First-principles data

formula  case  functional  remark  shortest interfacial N-Ti bond, adsorbate N to substrate Ti [Å]  largest change in C-N bond length on adsorption [Å]
pyridine adsorbed on TiN(111), with a full layer of O in the places of the next N  molecular adsorption, coverage 1.08 nm⁻²  r2SCAN+rVV10  an idealized termination; a bond of the surface opens  2.08  0.013